## iron diindium tetraselenide (FeIn₂Se₄) [I-42m, #121]
r2SCAN+rVV10 shifted to the HSE06 gap results
theoretical optical absorption onset relative to Eg: 0.45 eV
direct absorption edge (α = 10 μm⁻¹): 2.76 eV
589 nm absorption coefficient due to k-conserving transitions: 0.51 per μm
theoretical maximum power conversion efficiency of a 0.5 μm thick solar cell from direct absorption: 15.9 %

## Sr₅N₂S₂ [C2/m, #12]
r2SCAN+rVV10 shifted to the HSE06 gap results
theoretical optical absorption onset relative to Eg: 0.43 eV
direct absorption edge (α = 10 μm⁻¹): 2.82 eV
589 nm absorption coefficient due to k-conserving transitions: 1.1 per μm
theoretical maximum power conversion efficiency of a 0.5 μm thick solar cell from direct absorption: 16.2 %